Compound & Space group & Method & Remark & Magnetization M [μB per atom] \\
\hline
α-thorium silicate & - & r2SCAN & - & 0.00 \\
La1 Pd3 Si1 & P4mm & PBEsol & - & 0.00 \\
F5 H2 In1 & P-1 & optB86b-vdW & - & 0.00 \\
As2 Ca3 Ga2 S2 & P63/mmc & r2SCAN & - & 0.00 \\
Cu2 Mg1 O4 Si1 & Pmn21 & r2SCAN & - & 0.00 \\
bismuth telluride & Fddd & r2SCAN+rVV10 & - & 0.00 \\
Cs1 Sc6 Se8 & P2/m & r2SCAN & - & 0.00 \\
Se4O7 & P21 & r2SCAN+rVV10 & - & 0.00 \\
Al1 Cs2 Ge2 Mg1 & P-4m2 & r2SCAN & - & 0.00 \\
Al3 Pd1 & Cmcm & r2SCAN & - & 0.00 \\
Hf4 N3 Si1 & P63/mmc & r2SCAN & - & 0.00 \\
Be2B2O5 & C2/c & r2SCAN & - & 0.00 \\
CsPd2Rh2O8 & C2/m & r2SCAN & - & 0.00 \\
As1 Gd1 Na1 Ru3 Si2 & P4/nmm & r2SCAN & the magnetic order is undecided & 0.91 \\
Ge3 O9 Te1 & P21/c & r2SCAN & - & 0.00 \\
Gd1 O16 Pa1 Zr6 & P1 & r2SCAN & the magnetic order is undecided & 0.29 \\
Ba4LaIn2SnO10 & P4/mmm & r2SCAN & - & 0.00 \\
Hf5C4S2 & P-3m1 & r2SCAN & - & 0.00 \\
C1 La1 O4 Rb1 & P-6m2 & r2SCAN & - & 0.00 \\
Ge1 Sb4 Se4 & P-3m1 & r2SCAN+D4 & - & 0.00 \\
perovskite calcium manganite & Pnma & HSE06 & - & 0.00 \\
Al2 Ba1 Be1 Mg1 N4 & P42/m & r2SCAN & - & 0.00 \\
ordered HfSe1.75S0.25 & P3m1 & r2SCAN+rVV10 & - & 0.00 \\
Au1 S2 Ta14 & I4/mmm & r2SCAN & - & 0.00 \\